DFT results

r2SCAN+rVV10 gives IrSr2Si [R3m] an ε1 at 633 nm of -0.26 and an imaginary part of the dielectric constant at a wavelength of 633 nm of 9.1.
r2SCAN gives LuRbP2O7 [P2_1/c] a rubidium electric field gradient (Vzz) of -3.32 ×10²¹ V/m², an EFG asymmetry parameter η at the Rb site of 0.11, a magnitude of e²qQ/h at the Rb site of 10.7 MHz, a highest-frequency Rb NQR line of 5.36 MHz, a lutetium electric field gradient (Vzz) of 7.77 ×10²¹ V/m² and an EFG asymmetry parameter η at the Lu site of 0.57.
r2SCAN gives Zr5CaN6 [C2/m] a reflectivity (450 nm) of 7 %, a reflectivity (550 nm) of 80 %, a reflectivity (633 nm) of 87 % and a reflectivity (650 nm) of 88 %.
r2SCAN+U predicts that Ca4Fe3CrO10 [P21/c] has a dNN(Fe–O) of 1.85 Å, a dNN(Cr–O) of 1.96 Å and a dNN(Ca–O) of 2.31 Å.